* ScAu4Sn (space group F-43m, #216): SevenNet-0 (machine-learned potential) lowest ω_opt(Γ) (< 0 if imaginary) -43.57 1/cm